Simulation summary

Crystal	Case	Method	Remark	Result
beta-Ga2O3	iron–silicon defect pair (Fe_Ga–Si_Ga), charge +1, spin 5/2, on the Ga site with 4 O at a mean 1.84 Å and the Ga site with 6 O at a mean 2.00 Å, about Cs symmetry, nucleus: O with 2 Ga at 1.83 to 1.94 Å and 1 Fe at 1.95 Å, 1.95 Å from the atom with the most spin, mean of 2 alike	HSE06 hybrid DFT	-	¹⁷O HFC principal value Aii (lowest in magnitude) -9.31 MHz; ¹⁷O A-tensor eigenvalue of intermediate magnitude -12.0 MHz; ¹⁷O HFC principal value Aii (greatest in magnitude) -18.4 MHz; core-polarization contribution to the ¹⁷O isotropic hyperfine coupling constant 3.67 MHz
Cu diffusion along the coincidence interface of Rh(111) with O-terminated α-quartz SiO2(0001)	surface cell ratio 13:4, misorientation 13.9°, ε1 = -1.5% and ε2 = -1.5% in SiO2	RPBE	the same calculation in r2SCAN missed its lab check; an idealized interface	segregation energy from the energetically most favorable site in bulk rhodium (negative if exothermic) -0.63 eV
lone W adatom on the Ga-alloyed Mo(110) surface, with Ga in 25% of top-layer sites	-	r2SCAN+rVV10	this method missed its lab check on metal adatoms; the added element's arrangement is assumed	adsorption energy relative to the free atom (negative = bound) -6.044 eV
gas-phase proton-transfer reaction Ta(NH2)2Cl3 + NH3 → Ta(NH2)3Cl2 + HCl	-	transition-state theory with Eckart tunneling on ωB97M-V//ωB97X-D3(BJ)	this method missed its lab check on rates	base-10 logarithm of the limiting high-pressure rate constant k∞ in cm³ molecule⁻¹ s⁻¹ at 100 °C -19.4; base-10 logarithm of the limiting high-pressure rate constant k∞ in cm³ molecule⁻¹ s⁻¹ at 200 °C -18.2; base-10 logarithm of the limiting high-pressure rate constant k∞ in cm³ molecule⁻¹ s⁻¹ at 300 °C -17.4; base-10 logarithm of the limiting high-pressure rate constant k∞ in cm³ molecule⁻¹ s⁻¹ at 400 °C -16.8
fluorinated wurtzite ZnO(10-10), with 11.9 F per nm²	ligand transfer F* + BFCl2 → Cl* + BF2Cl, which hands Cl to a top Zn atom (originally bonded to 4 F and 1 O), 1.34 nm² cell	RPBE//r2SCAN+rVV10	r2SCAN+rVV10 missed its lab check on barriers; a barrierless path may exist; the surface is metastable, as it has a lower form	E(TS) − E(adsorbed state) -0.09 eV; apparent activation barrier relative to the separated reactants 0.00 eV; barrier for the reverse step, starting from the adsorbed products 0.79 eV; overall energy barrier, desorption included (largest energy rise from any state to any later state) 0.08 eV
amorphous mixed oxide of indium, gallium and zinc in the atomic proportions 2:3:1	O atom (neighbours Ga at 1.85 Å (which has 4 O), In at 2.19 Å (6 O), In at 2.43 Å (5 O), In at 2.50 Å (6 O); 2.85 Å from the defect) at interstitial H (charge -1; as H on metal; nearest metals In at 1.7 Å, In at 3.0 Å, Ga at 3.1 Å, Ga at 3.3 Å and Ga at 3.6 Å)	LAK ΔSCF on r2SCAN geometries	not checked against measurements; a learned potential made the glass; usually not the lowest form at this charge; without the cell's charged background, about 0.2 eV higher per unit of positive charge	O 1s core-level binding energy shift relative to the O average in the defect-free film -0.29 eV
amorphous In-Zn oxide (In:Zn = 1:1)	O atom (bonded to 2 In and 2 Zn; 3.85 Å from the defect) at interstitial H (charge +1; as a hydroxyl; nearest metals Zn at 2.5 Å, In at 2.6 Å, In at 2.6 Å, In at 2.7 Å and In at 3.1 Å)	r2SCAN meta-GGA	not checked against measurements; a learned potential made the glass; includes a lasting rearrangement of the glass; without the cell's charged background, about 0.2 eV higher per unit of positive charge; with the core hole its sign may differ	initial-state ΔBE(O 1s) vs. the O mean in the defect-free film 0.18 eV; initial-state ΔBE(O 1s) vs. the same atom without the defect 0.11 eV
amorphous mixed oxide of indium, gallium and zinc in the atomic proportions 3:1:1	O atom (neighbours Ga at 1.87 Å (which has 4 O), In at 2.18 Å (5 O), In at 2.26 Å (3 O), In at 2.34 Å (6 O); 2.45 Å from the defect) at an O vacancy (charge 0; the missing O was bonded to 2 In and 1 Ga; nearest metals In at 1.4 Å, Ga at 1.8 Å, In at 2.9 Å, In at 3.3 Å and Zn at 3.5 Å), 1 eV broadening, energies calibrated against the measured ZnO peak	r2SCAN with half a core hole	such values missed their lab check; a learned potential made the glass; includes a lasting rearrangement of the glass	O K-edge XANES onset energy at σ = 0.25 Mb 531.35 eV; centre of gravity of the oxygen K-edge X-ray absorption spectrum over 528–548 eV 538.74 eV; position of the 1st of 5 absorption peaks at the O K edge 534.2 eV; O K-edge NEXAFS peak energy (2nd peak out of 5) 536.6 eV; E_peak (O K-edge absorption, peak 3 of 5) 539.0 eV; position of the 4th of 5 absorption peaks at the O K edge 542.3 eV
antipolar orthorhombic (Pbca) ZrO2 with Ca on 3.12% of the cation sites and W on 3.12% of the cation sites	stress-free, one quasi-random Zr30CaWO64 cell	DFT-LDA	not checked against measurements	smallest of the three pseudocubic lattice parameters 4.988 Å; intermediate edge length of the pseudocubic cell 5.034 Å; max(apc, bpc, cpc) 5.210 Å
bare monoclinic HfO2(001) in a rearranged form	one impact of a neutral 25 eV Ar atom, θ = 0°, aim point 0.1 Å from the topmost Hf atom, impact parameters 1.72 Å to O at the top and 0.10 Å to Hf at 0.9 Å below the top, T = 0 K, depth positive below the host's topmost atom and negative above	r2SCAN molecular dynamics	one trajectory, not a mean	slab kinetic energy at 1.2 fs 0.00 eV; slab kinetic energy at 7.1 fs 0.00 eV; slab kinetic energy at 13 fs 0.00 eV; slab kinetic energy at 18.9 fs 0.04 eV; slab kinetic energy at 26.2 fs 0.63 eV; slab kinetic energy at 30.2 fs 3.17 eV
reaction I2* → 2 I* on Si-terminated MnP-type RhSi(011) (axes b < a < c) precovered with 8.8 Cl per nm²	in-plane cell area 1.58 nm²	optB88-vdW//rev-vdW-DF2	not checked against measurements	reaction energy for separately adsorbed reactants and products -1.16 eV
amorphous Ga-Zn oxide (Ga:Zn = 1:5)	O atom (bonded to 1 Ga and 3 Zn; 3.28 Å from the defect) at interstitial H (charge -1; as a hydroxyl; nearest metals Zn at 2.4 Å, Zn at 2.5 Å, Zn at 2.6 Å, Zn at 2.6 Å and Zn at 2.8 Å)	HSE06 on r2SCAN geometries	such values missed their lab check; a learned potential made the glass; it may ionize in a larger cell; metals trap two of the electrons, and in HSE06 such forms are almost never as stable as charge +1; includes a lasting rearrangement of the glass	C_Q (e²qQ/h) of ¹⁷O -2.98 MHz
gaseous WO(NMe2)	name: (dimethylamido)oxotungsten	G0W0@ωB97X-D3(BJ)//ωB97X-D3(BJ)	not checked against measurements	ionization energy of occupied level 13, counted from the highest, degenerate levels grouped 14.6 eV; ionization energy of occupied level 14, counted from the highest, degenerate levels grouped 15.9 eV; ionization energy of occupied level 15, counted from the highest, degenerate levels grouped 16.2 eV; ionization energy of occupied level 16, counted from the highest, degenerate levels grouped 16.7 eV; ionization energy of occupied level 17, counted from the highest, degenerate levels grouped 20.8 eV; ionization energy of occupied level 18, counted from the highest, degenerate levels grouped 23.7 eV
hexagonal GaN	manganese–fluorine defect pair (Mn_Ga–F_i), charge -1, spin 2, about Cs symmetry, nucleus: Ga with 4 N at 1.94 to 1.95 Å, 3.19 Å from the atom with the most spin, mean of 2 alike	DD-PBE0 on HSE06 geometries	the isotropic part lacks core polarization	⁶⁹Ga isotropic hyperfine coupling 17.3 MHz; axial hyperfine coupling constant b of ⁶⁹Ga (with A∥ = a + 2b) 1.08 MHz
the aqueous cleavage of the Si-F bond of Si(OH)3-F by acid hydrolysis with H3O⁺	no further explicit waters, etchant at 1 mol/L, associative path	DLPNO-CCSD(T)/CBS//B3LYP-D4 plus ωB97M-V/SMD solvation	this method missed its lab check; with so few waters the barrier may be far off	effective activation Gibbs energy at 25 °C (maximum rise above the lowest preceding minimum, reactants included) 153.4 kJ mol⁻¹; log10 k (Eyring, per bond, k in s⁻¹, 25 °C, 1 M etchant) -14.1
diamond (C)	substitutional selenium dopant, net spin moment: 1 μB for charge +1, 0 μB for charge 0	HSE06 hybrid DFT	from an extrapolated curve; such barriers missed their lab check, and real ones can be far lower	ΔEb for electron capture, q = +1 (classical, from potential energy curves along the configuration coordinate) 0.75 eV